Crystal & Space group & Case & Method & Result \\
\hline
Ge$_{4}$Ni$_{4}$Zr$_{3}$ & Immm & +2.4% biaxial strain in the (001) plane & r2SCAN & calculated energy band gap 0.0 eV \\
Hf3Sn & Cmcm & - & optPBE-vdW & mean density of states in a window of roughly ±0.2 eV centred on E$_{F}$ 0.739 states/eV per atom \\
Al$_{2}$Cd$_{2}$F$_{2}$GeO$_{8}$Si & C2 & - & r2SCAN & calculated energy band gap 3.4 eV \\
MoO$_{6}$Sr$_{3}$ & C2/m & - & PBEsol+U & calculated minimum direct band gap 2.810 eV \\